Simulation summary

r2SCAN predicts that Zr3ScSb2 [P-4m2] has a calculated energy band gap of 0.0 eV.
evGW0@r2SCAN predicts that LiH₄WNS₄ [I4̄, No. 82] has a calculated energy band gap of 4.0 eV.
r2SCAN+D3(BJ) gives ScFClI [R3m, No. 160] a calculated energy band gap of 1.9 eV.
DD-PBE0 predicts that BaAg₂SnS₂Se₂ [C2, No. 5] has a calculated energy band gap of 1.2 eV.
SCAN0 predicts that MgZnPbSnS₄ [P2/m, No. 10] (+2.4% uniaxial strain along [010], other dimensions held) has a calculated energy band gap of 1.3 eV.
HSE12s+SOC predicts that AuAgO2 [Pmna] has a calculated energy band gap of 2.3 eV.
GW (G0W0@r2SCAN) predicts that ordered AlP₀.₃₇₅As₀.₅Sb₀.₁₂₅ [Pm, No. 6] has a calculated energy band gap of 1.5 eV.
TPSS predicts that ordered Hf₀.₅Ti₀.₅Mo [P4/mmm, No. 123] has a calculated energy band gap of 0.0 eV.
LAK gives intermetallic W₂Al [I4/mcm, No. 140] a calculated energy band gap of 0.0 eV.
PBEsol+D3(BJ) predicts that Li2InAlS4 [I-42m] has a calculated energy band gap of 2.2 eV.
PBEsol predicts that alpha-quartz SiO₂ (+1% biaxial strain in the (0001) plane) has a calculated energy band gap of 5.7 eV. As measured, unstrained SiO2 (quartz, P3121) has a band gap of 9.0 eV (approximate).
rev-vdW-DF2 predicts that Ba2ZnWO6 [Fm-3m] has a calculated energy band gap of 3.1 eV.
HSE06 predicts that stannite-type Cu₂CdSnTe₄ (+1.6% uniaxial strain along [001], other dimensions held) has a calculated energy band gap of 0.7 eV.
optB88-vdW predicts that ordered V₂Te₀.₅Se₀.₅ [Imma, No. 74] has a calculated energy band gap of 0.0 eV.
r2SCAN+D4 gives GaBAsSb [P3m1, No. 156] a calculated energy band gap of 0.0 eV.
TPSSh predicts that the sodium lithium silver iodide NaLi₂AgI₄ [I4̄2m, No. 121] has a calculated energy band gap of 4.1 eV.
PBEsol predicts that the beryllium mercury zinc selenide Be₃Hg₂ZnSe₆ [P3m1, No. 156] (on the lattice of Be3Hg2ZnS6) (remark: doubtful: the gap is so narrow that the bands may be crossed or inverted) has a calculated energy band gap of 0.1 eV.
HSE06 predicts that the calcium aluminum oxide CaAl₂O₄ [P2₁/m, No. 11] (-1.2% uniaxial strain along [100]) has a calculated energy band gap of 6.9 eV.
GW (G0W0@r2SCAN) predicts that CaCu₂SiS₄ [I4̄2m, No. 121] (+1.6% uniaxial strain along [100]) has a calculated energy band gap of 2.7 eV.
r2SCAN+SOC predicts that L10 CoPt [P4/mmm] has a calculated energy band gap of 0.0 eV. As measured, CoPt (phase not stated) has a band gap of 0 eV (metallic, no gap).
HISS gives Ga5N2P3 [R3m] a calculated energy band gap of 0.2 eV.
r2SCAN predicts that ordered Ba₀.₅Sr₀.₅CuP [P3̄m1, No. 164] has a calculated energy band gap of 0.0 eV.
HSE06 predicts that the lutetium scandium nitride LuSc₂N [R3̄m, No. 166] has a calculated energy band gap of 0.0 eV.
LDA gives In₃AsS₂ [Immm, No. 71] a calculated energy band gap of 0.0 eV.